{"formula": "hydrogenated amorphous silicon carbonitride (SiCN:H) with 39% H (modelled as Si36N22C28H54)", "case": "reaction Si-H + NH3 → Si-NH2 + H2 of one molecule with one Si-H bond, at one 1.49 Å bond picked for a low transition state, with the attacked Si bonded to 1 H, 1 N and 2 C, and the leaving H to 1 Si, with the molecule beside it, before it reacts", "xc": "r²SCAN+rVV10", "remark": "the glass is a bond-switching model", "distance from the attacked Si to the leaving H [Å]": 1.50, "distance from the attacked Si to the molecule's N [Å]": 4.06, "distance from the molecule's N to the transferred H [Å]": 1.02, "distance from the leaving H to the transferred H [Å]": 2.29}
{"formula": "a (110) superlattice of rutile TiO2 and HfO2", "case": "2 and 2 cation planes in turn, stress-free, space group P-1, the ideal rutile cell's axes a ≤ b", "xc": "PBEsol", "remark": "the same calculation in r2SCAN+rVV10 missed its lab check; undoped rutile TiO2 comes out much too soft", "soft-mode frequency along a [cm-1]": 168, "soft-mode frequency along b [cm-1]": 161, "soft-mode frequency along c [cm-1]": 73, "soft-mode share of the ionic permittivity along a": 0.13, "soft-mode share of the ionic permittivity along b": 0.10, "soft-mode share of the ionic permittivity along c": 0.28}
{"formula": "SiO₂ on pseudomorphic Si₀.₇₅Ge₀.₂₅(001) with the in-plane lattice constant of Si", "case": "Si dangling bond (backed by two Si and one Ge, a model of the Pb1 centre) near the interface, 1.0 Å into the Si0.75Ge0.25 from interface 1, total charge 0, reaction: Si• + HF → Si-F + H", "xc": "HSE06", "remark": "one path at one site in one model; a route with other bond changes is lower; an end point may not be fully relaxed; more than one step, with one saddle converged; not checked against measurements", "reverse barrier [eV]": 1.25}
{"formula": "gaseous PtF5", "case": "name: platinum pentafluoride", "xc": "ωB97M-V//ωB97X-D3(BJ)", "remark": "not checked against measurements", "vertical electron affinity [eV]": 5.62, "adiabatic electron affinity [eV]": 5.90, "anion vertical detachment energy [eV]": 6.23}
{"formula": "a-InGaZnO₄ at a low density of 5.24 g/cm³", "case": "O atom (bonded to 1 In, 1 Ga and 1 Zn; 3.90 Å from the defect) at interstitial H (charge +1; as a hydroxyl; nearest metals Ga at 2.4 Å, Zn at 2.5 Å, In at 2.9 Å, Zn at 2.9 Å and Zn at 3.0 Å)", "xc": "HSE06 on r²SCAN geometries", "remark": "such values missed their lab check; a learned potential made the glass; includes a lasting rearrangement of the glass", "quadrupole coupling C_Q of ¹⁷O [MHz]": 3.19}
{"formula": "TiN (100), bare", "case": "reaction [C4H9S]* + TiCl4 → Cl* + [C4H9S]TiCl3 at a full inhibitor layer of butanethiol (bound by BuSH → C4H9S* + ½ H2; 5.6 per nm²), less one molecule per cell,, surface cell area 1.78 nm², p = 10 Pa", "xc": "transition-state theory on r²SCAN+rVV10", "remark": "not checked against measurements; from a constrained structure, not a true saddle; its electronic state is in doubt; the reference layer relaxed to a lower form; with estimated vibrations", "Arrhenius activation energy of the reaction from the adsorbed state (250 °C) [eV]": 0.88, "log10 of the prefactor of the reaction from the adsorbed state in s⁻¹ (250 °C)": 11.1, "log10 of the rate constant of the reaction from the adsorbed state in s⁻¹ (250 °C)": 2.6}
{"formula": "w-AlN:In with In at 8.33% of cation sites", "case": "film orientation (0001), -1% biaxial strain, Al₄₄In₄N₄₈ simulation cell, one quasi-random structure", "xc": "LDA", "remark": "not checked against measurements", "lattice constant a [Å]": 3.090, "lattice constant c [Å]": 5.039}
{"formula": "orthorhombic antipolar HfO₂ (space group No. 61, Pbca) containing germanium on 18.8% of its cation sites", "case": "stress-free, Hf₂₆Ge₆O₆₄ SQS supercell, one configuration", "xc": "PBEsol", "remark": "not checked against measurements; the monoclinic phase is strongly distorted", "energy relative to the monoclinic phase [meV per formula unit]": 111.8}
{"formula": "adsorbed Mo monomer on compressively strained Cu(110) (1.5%, biaxial)", "xc": "transition-state theory on PBEsol with r²SCAN+rVV10's prefactor", "remark": "not checked against measurements; the adatom is metastable, as it's lower once it enters or rearranges the surface; functionals disagree on its spin", "rate per path of hopping in the second easiest direction (25 °C) [s⁻¹]": 3.3e-16, "rate per path of hopping in the second easiest direction (100 °C) [s⁻¹]": 1.4e-10, "rate per path of hopping in the second easiest direction (250 °C) [s⁻¹]": 0.00039, "rate per path of hopping in the second easiest direction (400 °C) [s⁻¹]": 1.4}
{"formula": "wurtzite GaN", "case": "(0001) film at +2% biaxial strain, uniform polarization reversal through the layered hexagonal structure", "xc": "RPA@r²SCAN on r²SCAN+rVV10 geometries", "remark": "not checked against measurements", "switching barrier [meV per formula unit]": 494.3}
{"formula": "TaC in the amorphous state", "case": "static configuration from a melt quench", "xc": "r²SCAN + Kubo-Greenwood on PBEsol geometries", "remark": "this method missed its lab check on glasses; some light atoms bonded to each other; a learned potential made the glass", "residual resistivity [μΩ cm]": 220}
{"formula": "silicon at the coincidence-lattice interface of aluminum (111) with the titanium-terminated (111) face of TiN", "case": "solute on the most open Al site, one per 0.90 nm², 13:12 cell match, 16.1° rotation, TiN strain -1.7% and -1.7%", "xc": "r2SCAN", "remark": "not checked against measurements; an idealized interface, with no sites tried inside the TiN", "segregation energy from a substitutional site in bulk Al (negative if bound) [eV]": -0.63}
{"formula": "a-MoO₃ with 4.1 OH/nm² (Mo native oxide model)", "case": "full inhibitor layer of ethanol (bound by EtOH + OH* → C2H5O* + H2O), in-plane cell area 1.46 nm², areal density of 3.4 molecules/nm²", "xc": "r²SCAN+rVV10", "remark": "one patch of a glass that a learned potential made", "highest occupied level of the slab (relative to vacuum) [eV]": -7.25, "lowest unoccupied level of the slab (relative to vacuum) [eV]": -5.17}
{"formula": "cubic Y2O3", "sg": "Ia-3", "case": "Ag on Y's site, on the 8a site with 6 O neighbours at a mean 2.28 Å", "xc": "DD-RSH-CAM", "remark": "a charge may not be stable; the carriers may be the host's own", "lowest stable charge [e]": -4}
{"formula": "gas-phase dissociative electron attachment e⁻ + ReO2Me → ReO2 + CH3⁻", "xc": "PBE0-D3(BJ)//ωB97X-D3(BJ)", "remark": "not checked against measurements", "thermochemical threshold energy at 0 K [eV]": 3.40}
{"formula": "amorphous Al₂O₃ surface bearing 7.2 OH groups per nm²", "case": "reaction O-H* + SiHCl3 → O-SiHCl2* + HCl, surface cell area 1.11 nm², p = 10 Pa", "xc": "transition-state theory on r²SCAN+rVV10", "remark": "this method missed its lab check on sticking probabilities; includes a surface proton's move; one patch of a glass that a learned potential made; other bonds change too; the slab has a lower form", "Arrhenius activation energy of the reaction from the adsorbed state (250 °C) [eV]": 0.11, "log10 of the prefactor of the reaction from the adsorbed state in s⁻¹ (250 °C)": 12.9, "log10 of the rate constant of the reaction from the adsorbed state in s⁻¹ (250 °C)": 11.9}
{"formula": "the CsCl-type NiAl(110) / 27.6 O atoms per nm² / CsCl-type NiAl(110) junction", "case": "listed from the bottom up, close-packed rows parallel", "xc": "r2SCAN", "remark": "an idealized interface; a lower structure may exist", "mean Bader charge of the interlayer's O atoms [e]": -1.75, "shortest O-Al distance [Å]": 1.72, "shortest O-Ni distance [Å]": 2.77}
{"formula": "gas-phase reaction [ZnH(OH)]2 → 2 ZnH(OH)", "xc": "PBE0-D3(BJ)", "remark": "not checked against measurements", "dissociation enthalpy at 298 K [kJ/mol]": 147.5, "reaction entropy at 298 K and 1 bar [J/(mol K)]": 157}
{"formula": "the reaction Al(CH3)2Cl2* + Rh(PF3)2* → Rh(CH3)(PF3)2* + Al(CH3)Cl2* on Al/Rh-terminated RhAl(110)", "xc": "RPBE//rev-vdW-DF2", "activation barrier from the separately adsorbed reactants [eV]": 1.59}
{"formula": "diamond cubic Si", "sg": "Fd-3m", "case": "In on Si's site next to interstitial Fe, charge 0, spin 3/2, about C2v symmetry, nucleus: In with 4 Si at 2.51 to 2.62 Å and 1 Fe at 2.74 Å, part of the defect, 2.74 Å from the atom with the most spin", "xc": "HSE06", "remark": "the isotropic part lacks core polarization", "principal ¹¹⁵In hyperfine value (smallest in size) [MHz]": -13.2, "principal ¹¹⁵In hyperfine value (middle in size) [MHz]": -22.1, "principal ¹¹⁵In hyperfine value (largest in size) [MHz]": 23.4}
{"formula": "aqueous-phase [CrF(OH)₃(H₂O)₂]−", "case": "spin-3/2 octahedral complex", "xc": "ωB97M-V/SMD//B3LYP-D4 with no outer waters", "HOMO energy [eV]": -9.037, "LUMO energy (may be a diffuse state) [eV]": 0.738, "continuum solvation energy [kJ/mol]": -386.1, "dipole moment (about the center of mass) [D]": 6.37}
{"formula": "gaseous CHF2CF2", "case": "name: 1,1,2,2-tetrafluoroethyl radical", "xc": "ωB97X-D3(BJ)", "least positive Hirshfeld charge on one F atom [e]": -0.09, "most positive Hirshfeld charge on one F atom [e]": -0.06, "Hirshfeld charge on the C atom that bears no H [e]": 0.10, "Hirshfeld charge on the CH group [e]": 0.18, "lowest Hirshfeld spin population on one F atom": 0.00, "highest Hirshfeld spin population on one F atom": 0.11}
{"formula": "bare Ru(0001)", "case": "tetrakis(dimethylamido)hafnium adsorbed on a full inhibitor layer of trimethylamine (bound by NMe3 → C3H8N* + ½ H2; 3.2 per nm²), 1.57 nm² cell, gas at 10 Pa", "xc": "transition-state theory on optB88-vdW//r²SCAN+rVV10", "remark": "not checked against measurements; with estimated vibrations", "log10 of the equilibrium fractional coverage by the intact molecule, ignoring reactions (250 °C)": -6.9}
{"formula": "Zr-Al compound Zr₃Al", "sg": "Pm3̄m, #221", "case": "off-stoichiometric, +0.2 at.% Al", "xc": "r²SCAN + dilute-defect thermodynamics", "remark": "this method missed its lab check on diffusion in compounds", "effective activation energy at 300 °C of diffusion by the Al vacancy, formation plus migration [eV]": 5.29, "effective activation energy at 300 °C of diffusion by the Zr vacancy, formation plus migration [eV]": 2.99, "effective activation energy at 300 °C of diffusion by the Al antisite-vacancy pair, formation plus migration [eV]": 2.85, "effective activation energy at 300 °C of diffusion by the Al interstitial, formation plus migration [eV]": 3.33, "effective activation energy at 300 °C of diffusion by the Zr interstitial, formation plus migration [eV]": 5.15}